Computed values

When the (1 0 0) facet of GeSiN2O [P21] (thickness t = 9.6 Å) is calculated with DFT-PBEsol, the ionisation energy is 6.82 eV.
When the (1 0 0) facet of LiZrSiP [P4/nmm] (thickness t = 3.5 Å) is calculated with DFT-PBE, the ionisation energy is 3.74 eV.
We ran LAK on the neutral Ge vacancy (V_Ge) in a sheet of ordered Sn0.5Ge0.5S2 (supercell of 24 atoms) and found that its ionisation energy is 6.46 eV.
We ran DFT-PBEsol on the (1 1 0) facet of hafnon (hafnium silicate) (thickness t = 7.0 Å) and found that its ionisation energy is 7.89 eV.
When a film with its surfaces parallel to the (100) planes of sodium hydrosulfide (about 11 Å thick, orientation given in the ordered crystal's axes, with lithium in place of the outermost sodium) is calculated with DFT-PBEsol, the ionisation energy is 5.72 eV.
We ran TPSS on the (111) surface of K2S [Fm-3m] (17.0 Å film) and found that its ionisation energy is 3.17 eV.
We ran DFT-PBEsol on the (1 0 1) facet of cadmium indium selenide [I-42m] (thickness t = 10.6 Å) and found that its ionisation energy is 5.79 eV.
When the (1 0 0) facet of bronze-phase titanium dioxide (thickness t = 5.8 Å) is calculated with PBE+U, the ionisation energy is 7.80 eV. As measured, TiO2 (phase not stated) has an ionisation energy of 7.3 eV.
We ran DFT (LDA) on a 2D form of ordered W0.5Mo0.5S1.5Te0.5 [Pm] (1L) (remark: doubtful) and found that its ionisation energy is 6.14 eV.
When the (11-20) facet of MgGePAs [R3m] (thickness t = 4.0 Å) is calculated with PBE+D3, the ionisation energy is 5.66 eV.
When the (1 0 0) facet of β-GaAlO3 (thickness t = 17.3 Å) is calculated with DFT (LDA), the ionisation energy is 7.05 eV.
When the (1 0 0) facet of Zn3STe2 [I-4m2] (thickness t = 6.3 Å) is calculated with hybrid DFT (HSE06), the ionisation energy is 5.76 eV.
We ran PBE+D3(BJ) on the (1 1 1) facet of carbon [Fd-3m] (H-capped slab of thickness 16.5 Å) and found that its ionisation energy is 3.42 eV.
When the (11-20) facet of GaAl2PAs2 [P3m1] (thickness t = 5.9 Å) is calculated with PBE+D3(BJ), the ionisation energy is 5.34 eV.
We ran DFT-PBEsol on the (11-20) surface of Ga2Al3As4Sb [R3m] (4.1 Å film) and found that its ionisation energy is 5.37 eV.
When the (0001) facet of tin [P63/mmc] (H-capped slab of thickness 7.7 Å) is calculated with DFT-PBE, the ionisation energy is 4.73 eV.
We ran DFT (LDA) on the (0 0 1) facet of HfWO4 [P21/c] (thickness t = 5.1 Å) and found that its ionisation energy is 4.77 eV.
We ran revPBE+D3(BJ) on the (11-20) facet of ordered Mg0.5Cd0.5Se [R3m] (thickness t = 4.3 Å) and found that its ionisation energy is 6.01 eV.
We ran revPBE+D3(BJ) on the (11-20) surface of Ca3SSe2 [P-6m2] (4.1 Å film) and found that its ionisation energy is 5.25 eV.
We ran HSE06@PBE on a 2D form of ordered In0.5Ga0.5Se [Cm] (2-layer) (remark: doubtful) and found that its ionisation energy is 5.47 eV.
When the (10-10) facet of NaBaBi [P-62m] (thickness t = 22.3 Å) is calculated with RPBE, the ionisation energy is 2.57 eV.
When a 2D form of AsPTe3 [C2/m] (3-layer) is calculated with r2SCAN+D3(BJ), the ionisation energy is 4.57 eV.
When the (11-20) facet of wurtzite boron nitride (thickness t = 12.7 Å) is calculated with DFT-PBEsol, the ionisation energy is 6.72 eV.
We ran HSE06@PBE on the (100) surface of MgSiO3 [C2/m] (6.2 Å film) and found that its ionisation energy is 9.10 eV.
We ran DFT-PBEsol on the (1 0 0) facet of InAlO3 [C2/m] (thickness t = 18.9 Å) and found that its ionisation energy is 6.71 eV.
We ran DFT-PBEsol on the (1 0 0) facet of GeSi2 [C2/m] (H-capped slab of thickness 11.7 Å) and found that its ionisation energy is 4.53 eV.
We ran PBE+D3(BJ)+SOC on the (10-10) facet of wurtzite gallium phosphide [P63mc] (thickness t = 10.1 Å) and found that its ionisation energy is 5.29 eV. In experiments on GaP (F-43m), the ionisation energy is 6.01 eV.
We ran DFT-PBEsol on the (1 0 0) facet of ordered Hg0.2Mg0.8Te [I-4] (thickness t = 10.2 Å) and found that its ionisation energy is 5.56 eV.
When the (0 1 0) facet of gold(III) sulfide [Fdd2] (thickness t = 7.2 Å) is calculated with PBE+D3, the ionisation energy is 5.26 eV.
We ran WC on the (11-20) facet of ordered Ga0.5In0.5As0.5Sb0.5 [R3m] (thickness t = 6.6 Å) and found that its ionisation energy is 4.74 eV.
When the (1 1 0) facet of cadmium tin phosphide chalcopyrite (thickness t = 6.3 Å) is calculated with DFT (r2SCAN), the ionisation energy is 5.50 eV.
We ran HSE06@PBE on substitutional Te on the S site (Te_S) (site 4 of 4) in a sheet of Mo3S4Se2 (1 out of 12) (remark: doubtful) and found that its ionisation energy is 5.81 eV.